Computed values

## hexagonal Ti4Al7B24 [P6mm, no. 183]
DFT (r2SCAN) results
total magnetic moment per atom: 0.00 μ_B/atom

## CdZnGa2 [P42/mnm]
DFT (r2SCAN) results
ratio of the two largest principal plasma energies (smaller/larger): 0.78
solar absorptance αs (flat surface): 22 %
T_vis (daylight, 10 nm thick film): 11 %
quasi-static Q_LSPR (−ε1/ε2) at 532 nm: 0.95
power reflection coefficient at 532 nm: 77 %
reflectance difference between polarizations at 532 nm: 4 points

## triclinic Na4TeO5 [P-1, no. 2]
DFT (r2SCAN) results
total magnetic moment per atom: 0.00 μ_B/atom

## Te2Se [P21212], temperature: 300, bands: hse06, carriers: holes, doping: 19
strained cells' levels (r2SCAN, without spin-orbit coupling) results
deformation potential constant for holes: 1.6 eV

## tetragonal DyBi2O4Cl [P4/mmm, no. 123], gap: G0W0, wavelength: 193, period: 100, width: 30, height: 150
Meep, on r2SCAN with the gap of G₀W₀@r2SCAN results
193 nm extinction ratio as a wire-grid polarizer: 47.4 dB
pass-axis transmittance of the wire grid at 193 nm: 15 %

## tetrafluoromethane phase II, scheme: MBD, parts: molecules
HSE06+MBD results
lattice energy at the HSE06+MBD level: 15.6 kJ mol⁻¹

## Be3PoTe2 [Cmc21]
r2SCAN+rVV10 results
crystal density: 5.83 g/cm³
E_compound − E_competing phases: 8 meV/atom
E_coh: 3.52 eV/atom

## monoclinic Mg5Al7O16 [P2/m, no. 10]
DFT (r2SCAN) results
enthalpy of formation: -3.11 eV/atom

## RuSb2Te [P21/c]
DFT (r2SCAN) results
total magnetic moment per atom: 0.00 μ_B/atom

## CsGd2AgS4 [Cmcm]
r2SCAN+rVV10 results
shear modulus of elasticity: 29 GPa
elastic modulus (E): 73 GPa

## Ge9Si [I-4], temperature: 300
Boltzmann equation in r2SCAN results
mean phonon thermal conductivity at 300 K calculated with the r2SCAN functional: 41.5 W/(m K)
300 K lattice thermal conductivity (LTC) in the lowest-κ direction from r2SCAN Boltzmann transport calculations: 40.79 W/(m K)
κL,max/κL,min at 300 K (r2SCAN, BTE): 1.03
⟨Γ/ω⟩ (phonon BTE, r2SCAN, 300 K): 0.41 %
wave-like tunneling fraction of the lattice thermal conductivity at 300 K from the Boltzmann transport equation with r2SCAN: 0.32 %

## cubic Au3Sn2Ge3As6 [I-43m, no. 217]
DFT (r2SCAN) results
remark: with spin-orbit coupling
E_compound − E_competing phases: 58 meV/atom

## La3Ga3Al2O12 [Ia-3d]
DFT (r2SCAN) results
K0: 166 GPa

## CdInGaSnN4 [Pc]
r2SCAN+rVV10 results
volume: 14.3 Å3/atom

## trigonal BiRh3S6 [P-31c, no. 163]
DFT (r2SCAN) results
shear modulus of elasticity: 37 GPa
elastic modulus (E): 95 GPa

## orthorhombic RbPrCdSe3 [Cmcm, no. 63], (010) surface plane
r2SCAN+rVV10 results
remark: 4f levels left out
ionization potential (IP): 3.86 eV

## Fe3Ni [Cmmm]
DFT (r2SCAN) results
enthalpy of formation: -0.03 eV/atom

## trigonal ordered Ge0.125Si0.875O2 [P3_121, no. 152]
hybrid DFT (HSE06) results
calculated energy gap including spin-orbit interaction: 7.30 eV

## hexagonal Ta3N2 [P6_3/mmc, no. 194]
r2SCAN+rVV10, for the best-conducting or the mean polarisation results
ħω at interband Im ε = 1 (best-conducting or mean polarization): 0.47 eV

## monoclinic TiO(SeO3) [Pc, no. 7]
HSE06, on the structure from r2SCAN+rVV10, of the electrons alone, at long wavelengths results
Δn (HSE06): 0.147
HSE06 refractive index: 2.071

## tetragonal Mn2Fe3Co4 [I4/mmm, no. 139]
DFT-PBEsol results
electrical resistivity due to phonon scattering at 300 K along the least resistive direction: 15.22 μΩ-cm
magnitude of the mean phonon-limited current spin polarization: 0.00 %
max. current spin polarization P_max over all directions (e–ph scattering only): 0.00 %

## molybdomenite (lead selenite)
r2SCAN+rVV10 results
enthalpy of formation: -1.16 eV/atom
expt.: formation enthalpy -537.6 kJ/mol, or -1.114 eV/atom (monoclinic, 298 K)

## monoclinic CdV4O11 [C2/m, no. 12]
hybrid DFT (HSE06) results
lattice thermal conductivity κa at 300 K (Boltzmann transport, HSE06 hybrid functional): 0.74 W/(m K)
κL along b at 300 K (BTE, HSE06): 2.88 W/(m K)
κL,c (300 K, BTE, HSE06): 1.16 W/(m K)
cutoff MFP giving half of the total lattice thermal conductivity at 300 K by the BTE with the HSE06 hybrid functional: 1.8 nm
average lattice thermal conductivity without isotope scattering at 300 K from the Boltzmann transport equation using HSE06: 1.62 W/(m K)
four-phonon scattering fraction for heat-carrying phonons at 300 K (BTE, HSE06): 33.0 %

## tetragonal ordered ZnGe0.5Si0.5As2 [I-42m, no. 121]
hybrid DFT (HSE06) results
calculated E_gap: 0.47 eV

## monoclinic SiTe2O8 [P2/c, no. 13], (010) surface plane
DFT (r2SCAN) results
surface energy γ: 1.09 J/m²

## cubic Sc2O [Pn-3m, no. 224]
DFT (r2SCAN) results
crystal density: 3.16 g/cm³
E_coh: 5.59 eV/atom
N(EF): 0.828 per eV per atom

## trigonal MoAs2Te2 [P3m1, no. 156], wavelength: 630, thickness: 500, diameter: 5, bias: 0, gap: HSE06, bands: semilocal
HSE06, with r2SCAN's spin-orbit correction results
calculated energy gap of the photodiode's absorbing layer: 0.94 eV

## tetragonal LaIr2BeSi [I4mm, no. 107]
DFT (r2SCAN) results
shear modulus of elasticity: 79 GPa
elastic modulus (E): 195 GPa

## Ta4C3P [P63/mmc], (0001) surface
r2SCAN+rVV10 results
WF: 5.51 eV

## CaCo2O4 [P2/m]
DD-r2SCANH results
calculated E_gap: 4.05 eV

## tetragonal HgGaAlSiAs4 [P-42_1m, no. 113], (100) surface plane
DFT (r2SCAN) results
surface energy γ: 0.72 J/m²

## rhombohedral Li3Pd2CuH9 [R-3m, no. 166]
DFT (r2SCAN) results
enthalpy of formation: -0.14 eV/atom